DFT results

- Y<sub>2</sub>Ni<sub>4</sub>CuGe<sub>3</sub> (P-4m2, no. 115): r²SCAN CIELAB lightness L* 79, a* coordinate in CIELAB color space -2, CIE b* 15, CIELAB chroma C* 15
- Ti<sub>8</sub>C<sub>5</sub> (R-3m, no. 166): r²SCAN CIELAB lightness L* 71, a* coordinate in CIELAB color space 0.00, CIE b* 1, CIELAB chroma C* 1
- LaSc3Au2 (Pmc21): r²SCAN CIELAB lightness L* 77, a* coordinate in CIELAB color space 0.00, CIE b* 4, CIELAB chroma C* 4
- Sc2TaRu3 (P4/mmm): r²SCAN CIELAB lightness L* 76, a* coordinate in CIELAB color space 4, CIE b* 1, CIELAB chroma C* 4